SevenNet-l3i5 (machine-learned potential) gives germanium-site gallium (Ga_Ge) in HfGeO4 in I4_1/a, #88 (1 in 4) a substitution energy E_sub of 1.21 eV.